{"compound": "InGaZnO4 in a low-density amorphous state at 5.24 g/cm³", "system": "O atom (bonded to 1 In, 1 Ga and 1 Zn; 3.53 Å from the defect) at an O vacancy (charge 0; the missing O was bonded to 1 In, 1 Ga and 1 Zn; nearest metals In at 1.4 Å, Ga at 1.4 Å, Zn at 2.6 Å, Zn at 3.4 Å and Zn at 3.5 Å)", "method": "DFT (r2SCAN)", "remark": "not checked against measurements; a learned potential made the glass; with the core hole its sign may differ", "initial-state O 1s binding-energy shift (relative to its element's mean in the defect-free film) [eV]": -0.10, "initial-state O 1s binding-energy shift (relative to the same atom without the defect) [eV]": -0.03}
{"compound": "amorphous indium-zinc oxide (1:3 In:Zn)", "system": "O atom (bonded to 1 In and 3 Zn; 3.05 Å from the defect) (the lower in shift of 2 such) at an O vacancy (charge 0; the missing O was bonded to 1 In and 3 Zn; nearest metals Zn at 1.4 Å, Zn at 1.8 Å, In at 2.0 Å, Zn at 2.5 Å and Zn at 3.1 Å)", "method": "DFT (r2SCAN)", "remark": "not checked against measurements; a learned potential made the glass; the structure isn't a minimum in HSE06; with the core hole its sign may differ", "initial-state O 1s binding-energy shift (relative to its element's mean in the defect-free film) [eV]": 0.30, "initial-state O 1s binding-energy shift (relative to the same atom without the defect) [eV]": 0.11}
{"compound": "glassy In2O3", "system": "O atom (bonded to 3 In; 2.41 Å from the defect) at an O vacancy (charge 0; the missing O was bonded to 4 In; nearest metals In at 1.8 Å, In at 2.2 Å, In at 2.9 Å, In at 3.0 Å and In at 3.1 Å)", "method": "DFT (r2SCAN)", "remark": "not checked against measurements; a learned potential made the glass; it may ionize in a larger cell; includes a lasting rearrangement of the glass; with the core hole its sign may differ", "initial-state O 1s binding-energy shift (relative to its element's mean in the defect-free film) [eV]": -0.07, "initial-state O 1s binding-energy shift (relative to the same atom without the defect) [eV]": 0.13}
{"compound": "amorphous In-Ga-Zn-O (In:Ga:Zn = 4:1:1)", "system": "O atom (bonded to 3 In; 2.63 Å from the defect) at an O vacancy (charge 0; the missing O was bonded to 3 In and 1 Ga; nearest metals Ga at 1.5 Å, In at 1.8 Å, In at 2.3 Å, In at 2.8 Å and In at 3.8 Å)", "method": "DFT (r2SCAN)", "remark": "not checked against measurements; a learned potential made the glass; with the core hole its sign may differ", "initial-state O 1s binding-energy shift (relative to its element's mean in the defect-free film) [eV]": -0.75, "initial-state O 1s binding-energy shift (relative to the same atom without the defect) [eV]": 0.14}
{"compound": "amorphous Ga-Zn oxide (Ga:Zn = 2:1)", "system": "O atom (bonded to 1 Ga and 2 Zn; 3.36 Å from the defect) at interstitial H (charge -1; as a hydroxyl; nearest metals Zn at 2.6 Å, Zn at 2.6 Å, Zn at 2.6 Å, Zn at 2.7 Å and Zn at 2.7 Å)", "method": "DFT (r2SCAN)", "remark": "not checked against measurements; a learned potential made the glass; metals trap two of the electrons, and in HSE06 such forms are almost never as stable as charge +1; includes a lasting rearrangement of the glass; without the cell's charged background, about 0.2 eV higher per unit of positive charge; with the core hole its sign may differ", "initial-state O 1s binding-energy shift (relative to its element's mean in the defect-free film) [eV]": -1.06, "initial-state O 1s binding-energy shift (relative to the same atom without the defect) [eV]": -0.63}
{"compound": "glassy Ga2O3", "system": "O atom (bonded to 4 Ga; 3.06 Å from the defect) at an O vacancy (charge 0; the missing O was bonded to 3 Ga; nearest metals Ga at 1.3 Å, Ga at 1.8 Å, Ga at 1.9 Å, Ga at 3.2 Å and Ga at 3.4 Å)", "method": "DFT (r2SCAN)", "remark": "not checked against measurements; a learned potential made the glass; includes a lasting rearrangement of the glass; with the core hole its sign may differ", "initial-state O 1s binding-energy shift (relative to its element's mean in the defect-free film) [eV]": 0.03, "initial-state O 1s binding-energy shift (relative to the same atom without the defect) [eV]": -0.57}
{"compound": "amorphous In-Ga-Zn-O (In:Ga:Zn = 2:1:1)", "system": "O atom (bonded to 2 In, 1 Ga and 1 Zn; to 2 In and 1 Ga without the defect; 3.02 Å from the defect) at interstitial H (charge +1; as a hydroxyl; nearest metals Zn at 2.3 Å, Zn at 2.3 Å, In at 2.6 Å, Ga at 2.8 Å and In at 3.0 Å)", "method": "DFT (r2SCAN)", "remark": "not checked against measurements; a learned potential made the glass; without the cell's charged background, about 0.2 eV higher per unit of positive charge; with the core hole its sign may differ", "initial-state O 1s binding-energy shift (relative to its element's mean in the defect-free film) [eV]": 0.61, "initial-state O 1s binding-energy shift (relative to the same atom without the defect) [eV]": 0.45}
{"compound": "amorphous In-Ga-Zn-O (In:Ga:Zn = 1:1:4)", "system": "O atom (bonded to 1 In, 1 Ga and 1 Zn; 2.57 Å from the defect) at interstitial H (charge -1; as H on metal; nearest metals Ga at 1.6 Å, In at 2.2 Å, Zn at 2.5 Å, In at 3.4 Å and Ga at 3.5 Å)", "method": "DFT (r2SCAN)", "remark": "not checked against measurements; a learned potential made the glass; usually not the lowest form at this charge; includes a lasting rearrangement of the glass; without the cell's charged background, about 0.2 eV higher per unit of positive charge; with the core hole its sign may differ", "initial-state O 1s binding-energy shift (relative to its element's mean in the defect-free film) [eV]": 0.09, "initial-state O 1s binding-energy shift (relative to the same atom without the defect) [eV]": -0.16}
{"compound": "amorphous In-Ga-Zn-O (In:Ga:Zn = 1:3:2)", "system": "O atom (of a hydroxyl; neighbours Ga at 1.85 Å (which has 4 O), Zn at 2.12 Å (5 O); H at 0.968 Å; 0.97 Å from the defect) at interstitial H (charge +1; as a hydroxyl; nearest metals Ga at 2.4 Å, Zn at 2.5 Å, Zn at 2.8 Å, Zn at 2.9 Å and Zn at 2.9 Å)", "method": "DFT (r2SCAN)", "remark": "not checked against measurements; a learned potential made the glass; without the cell's charged background, about 0.2 eV higher per unit of positive charge; with the core hole its sign may differ", "initial-state O 1s binding-energy shift (relative to its element's mean in the defect-free film) [eV]": 0.80, "initial-state O 1s binding-energy shift (relative to the same atom without the defect) [eV]": 1.16}
{"compound": "amorphous indium-zinc oxide (1:1 In:Zn)", "system": "O atom (bonded to 2 In and 1 Zn; 2.81 Å from the defect) at interstitial H (charge -1; as H on metal; nearest metals Zn at 1.7 Å, In at 1.9 Å, Zn at 2.5 Å, Zn at 3.2 Å and In at 3.3 Å)", "method": "DFT (r2SCAN)", "remark": "not checked against measurements; a learned potential made the glass; usually not the lowest form at this charge; without the cell's charged background, about 0.2 eV higher per unit of positive charge; with the core hole its sign may differ", "initial-state O 1s binding-energy shift (relative to its element's mean in the defect-free film) [eV]": -0.36, "initial-state O 1s binding-energy shift (relative to the same atom without the defect) [eV]": -0.01}
{"compound": "amorphous In-Ga-Zn-O (In:Ga:Zn = 5:1:3)", "system": "O atom (bonded to 1 In and 3 Zn; 3.63 Å from the defect) at interstitial H (charge -1; as a hydroxyl; nearest metals Zn at 2.6 Å, In at 2.6 Å, Zn at 3.0 Å, In at 3.0 Å and In at 3.2 Å)", "method": "DFT (r2SCAN)", "remark": "not checked against measurements; a learned potential made the glass; it may ionize in a larger cell; metals trap two of the electrons, and in HSE06 such forms are almost never as stable as charge +1; includes a lasting rearrangement of the glass; without the cell's charged background, about 0.2 eV higher per unit of positive charge; with the core hole its sign may differ", "initial-state O 1s binding-energy shift (relative to its element's mean in the defect-free film) [eV]": 0.01, "initial-state O 1s binding-energy shift (relative to the same atom without the defect) [eV]": 0.11}
{"compound": "amorphous In-Ga-Zn-O (In:Ga:Zn = 2:1:2)", "system": "O atom (bonded to 3 In; 2.78 Å from the defect) at interstitial H (charge -1; as a hydroxyl; nearest metals Zn at 2.4 Å, Ga at 2.5 Å, Ga at 2.6 Å, In at 2.8 Å and Ga at 2.8 Å)", "method": "DFT (r2SCAN)", "remark": "not checked against measurements; a learned potential made the glass; the structure isn't a minimum in HSE06; it may ionize in a larger cell; metals trap two of the electrons, and in HSE06 such forms are almost never as stable as charge +1; includes a lasting rearrangement of the glass; without the cell's charged background, about 0.2 eV higher per unit of positive charge; with the core hole its sign may differ", "initial-state O 1s binding-energy shift (relative to its element's mean in the defect-free film) [eV]": -0.42, "initial-state O 1s binding-energy shift (relative to the same atom without the defect) [eV]": 0.15}
{"compound": "amorphous gallium-zinc oxide (1:1 Ga:Zn)", "system": "O atom (bonded to 2 Ga and 1 Zn; 3.13 Å from the defect) at an O vacancy (charge +2; the missing O was bonded to 1 Ga and 3 Zn; nearest metals Zn at 2.0 Å, Zn at 2.3 Å, Zn at 2.5 Å, Ga at 3.2 Å and Ga at 3.2 Å)", "method": "DFT (r2SCAN)", "remark": "not checked against measurements; a learned potential made the glass; includes a lasting rearrangement of the glass; without the cell's charged background, about 0.2 eV higher per unit of positive charge; with the core hole its sign may differ", "initial-state O 1s binding-energy shift (relative to its element's mean in the defect-free film) [eV]": -0.01, "initial-state O 1s binding-energy shift (relative to the same atom without the defect) [eV]": 0.27}
{"compound": "amorphous In-Ga-Zn oxide (In:Ga:Zn = 3:2:1)", "system": "O atom (bonded to 2 In and 1 Ga; to 3 In and 1 Ga without the defect; 2.27 Å from the defect) at an O vacancy (charge +2; the missing O was bonded to 2 In and 2 Ga; nearest metals In at 2.2 Å, Ga at 2.2 Å, Ga at 2.3 Å, In at 2.4 Å and In at 3.0 Å)", "method": "DFT (r2SCAN)", "remark": "not checked against measurements; a learned potential made the glass; includes a lasting rearrangement of the glass; without the cell's charged background, about 0.2 eV higher per unit of positive charge; with the core hole its sign may differ", "initial-state O 1s binding-energy shift (relative to its element's mean in the defect-free film) [eV]": -0.05, "initial-state O 1s binding-energy shift (relative to the same atom without the defect) [eV]": -0.72}
{"compound": "amorphous In-Ga-Zn-O (In:Ga:Zn = 5:1:6)", "system": "O atom (bonded to 2 In and 3 Zn; 3.44 Å from the defect) at interstitial H (charge -1; as H on metal; nearest metals In at 1.9 Å, Zn at 1.9 Å, Zn at 3.0 Å, In at 3.1 Å and In at 3.3 Å)", "method": "DFT (r2SCAN)", "remark": "not checked against measurements; a learned potential made the glass; usually not the lowest form at this charge; without the cell's charged background, about 0.2 eV higher per unit of positive charge; with the core hole its sign may differ", "initial-state O 1s binding-energy shift (relative to its element's mean in the defect-free film) [eV]": -0.17, "initial-state O 1s binding-energy shift (relative to the same atom without the defect) [eV]": -0.04}
{"compound": "amorphous In-Ga-Zn oxide (In:Ga:Zn = 2:1:3)", "system": "O atom (bonded to 1 Ga and 2 Zn; 2.69 Å from the defect) at an O vacancy holding one H (charge -1; as H on metal; the missing O was bonded to 1 In, 1 Ga and 2 Zn; nearest metals In at 1.9 Å, Ga at 1.9 Å, Zn at 2.4 Å, Zn at 2.4 Å and Zn at 3.4 Å)", "method": "DFT (r2SCAN)", "remark": "not checked against measurements; a learned potential made the glass; it may ionize in a larger cell; metals trap two of the electrons, and in HSE06 such forms are almost never as stable as charge +1; without the cell's charged background, about 0.2 eV higher per unit of positive charge; with the core hole its sign may differ", "initial-state O 1s binding-energy shift (relative to its element's mean in the defect-free film) [eV]": 0.21, "initial-state O 1s binding-energy shift (relative to the same atom without the defect) [eV]": -0.15}